Simulation summary

r2SCAN gives hexagonal antiperovskite Ba3SbN an electric field gradient Vzz at the N site of -0.69 10²¹ V/m², a N quadrupolar asymmetry parameter ηQ of 0.00 and a ¹⁴N nuclear quadrupole coupling constant of 0.341 MHz.
r2SCAN gives orthorhombic Nb3N2 [Immm] an electric field gradient Vzz at the N site of -0.66 10²¹ V/m², a N quadrupolar asymmetry parameter ηQ of 0.34 and an upper NQR transition frequency ν_+ of ¹⁴N of 0.271 MHz.